Calculated properties

r2SCAN run on TaTiCaNaO6 in P21 finished: cohesive energy = 6.44 eV/atom
r2SCAN+rVV10 run on Si3As4O12 in C2 finished: cohesive energy = 5.27 eV/atom
r2SCAN run on Ti3Si2N6 in P-3m1 finished: cohesive energy = 6.29 eV/atom, states at Fermi level = 0.212 per eV per atom